Calculated properties

[PBEsol] SrCa3S4 in Cmmm: bulk modulus = 59 GPa
[SG4] Sn3Si5Ge8 in R3m: calculated band gap = 0.00 eV